* MnPdN₂ (No. 122): PET-OMat-S (machine-learned potential) Hill shear modulus 22.46 GPa, E_VRH 64.93 GPa, C11 237.8 GPa, C12 191.2 GPa, C13 169.2 GPa, C33 245.8 GPa
* Ba₂CaCu₂Tl₂O₈ (No. 139), at 8 GPa: GGA-PBEsol DOS within ~0.4 eV of EF 0.155 states/eV per atom
* HfTiIr4Zn2 (I-4m2), +1.6% biaxial strain in the (001) plane: GAM DOS within ~0.4 eV of EF 0.386 states/eV per atom
* Cu2MnSiS3Se (Cm), at 7.5 GPa: HSE first-shell Se bond distance (max.) 2.495 angstrom, ΔV/V0 -8.138 %